Simulation summary

At the DFT-r2SCAN level, Be2ZnAs2 (P-3m1) shows an E_f of -0.11 eV per atom.

At the r²SCAN+rVV10 level, UNbO4(OH)2 (Cm) shows an E_f of -2.54 eV per atom.

According to DFT-r2SCAN, chalcopyrite CuGaS₂ (I4̄2d) has an E_f of -0.71 eV per atom.

According to DFT-r2SCAN, HoAgSe2 (P-421m) has an E_f of -1.43 eV per atom.

According to DFT-r2SCAN, CdCuO₂ (C2) has an E_f of -0.92 eV per atom.

At the DFT-r2SCAN level, H₅NaTa₂W₃ (P4/mmm) shows an E_f of -0.06 eV per atom.

At the r²SCAN+U level, Ba3Fe4MoO12 (P1) shows an E_f of -2.29 eV per atom.

At the DFT-r2SCAN level, Ni₂Si (I4/mcm) shows an E_f of -0.37 eV per atom. In experiments on Ni2Si (Pnma), the formation enthalpy is -0.481 eV/atom.

At the DFT-r2SCAN level, SrCu2ThS4 (Pc) shows an E_f of -1.56 eV per atom.

At the DFT-r2SCAN level, LuNiSn (Pnma) shows an E_f of -0.66 eV per atom.

According to DFT-HSE06, K₃Lu₅O₉ (P3̄1m) has an E_f of -3.00 eV per atom.

According to DFT-PBE, K3Au5In (Imma) has an E_f of -0.34 eV per atom.

According to DFT-r2SCAN, TaRe2B6 (Cmcm) has an E_f of -0.44 eV per atom.

According to DFT-HSE06, Ca2CdAs2 (Cmc21) has an E_f of -1.04 eV per atom.

At the HSEsol level, Cu₂P₂Si (I4̄2d) shows an E_f of -0.19 eV per atom.

According to DFT-r2SCAN, B₆C₂Y (Cmmm) has an E_f of -0.25 eV per atom.

At the DFT-r2SCAN level, Co₅Ni₂P (Cmcm) shows an E_f of -0.09 eV per atom.

According to DFT-r2SCAN, BiNbO4 (P-1) has an E_f of -2.30 eV per atom.

According to DFT-HSE06, BaF₄Zn (I4̄2m) has an E_f of -3.21 eV per atom.

According to r²SCAN+U+rVV10, montroseite HO₂V has an E_f of -2.02 eV per atom.

According to DFT-r2SCAN, Ba₂O₆ReTi (R3̄m) has an E_f of -2.81 eV per atom.

At the DFT-r2SCAN level, TiCoH5 (P4/mmm) shows an E_f of -0.04 eV per atom.

According to DFT-r2SCAN, AlCeCo (Pnma) has an E_f of -0.43 eV per atom.

At the DFT-r2SCAN level, Cl₆NbRe (Fm3̄m) shows an E_f of -0.84 eV per atom.

At the DFT-r2SCAN level, Ac₂LaMnO (P4/mmm) shows an E_f of -1.09 eV per atom.

According to r²SCAN+rVV10, KBiTi2O6 (Amm2) has an E_f of -2.73 eV per atom.

At the r²SCAN+rVV10 level, Cl₄CsLiRb₂ (P4/mmm) shows an E_f of -2.20 eV per atom.

According to DFT-PBE, BCLi (F4̄3m) has an E_f of 0.21 eV per atom.

At the r²SCAN+U level, CoHK₂O₅V (P2₁) shows an E_f of -1.95 eV per atom.

According to r²SCAN+U, O₂V (Pca2₁) has an E_f of -2.46 eV per atom. Experimentally, O2V (distorted TiO2 type, P21/c) has a formation enthalpy of -718 kJ/mol.

At the DFT-r2SCAN level, Cu₂LaO₆Sr (P4/mmm) shows an E_f of -1.93 eV per atom.

At the DFT-r2SCAN level, BaCoCsFeO₄ (C2/m) shows an E_f of -1.83 eV per atom.